Computed values

Compound  Space group  Theory  Result
Sc20KAs16Te8  P-3m1  r2SCAN meta-GGA  formation energy -1.47 eV/atom
(10-11)-oriented PtNi5Mg3 surface  R-3m  r2SCAN meta-GGA  surface energy 1.74 J/m2
TiCdCu2O4  P2/c  HSE06 hybrid DFT  computed band gap 2.63 eV
Ba2CdS2F2  P42/nmc  G0W0 with spin-orbit coupling  computed band gap 4.04 eV
(111)-oriented PbCs2Te2 surface  P-1  r2SCAN meta-GGA  surface energy 0.12 J/m2
Ti9Mg7Cu2N18  C2/m  r2SCAN meta-GGA  formation energy -1.34 eV/atom
C  Immm  the single-layer tool (HSE06, on r2SCAN+rVV10's structure)  band gap of a free layer in HSE06 1.53 eV
Heusler Ga2IrLi  -  r2SCAN+rVV10  density 10.37 g/cm³; energy above competing phases -13 meV/atom; cohesive energy 4.35 eV/atom; states at Fermi level 0.35 per eV per atom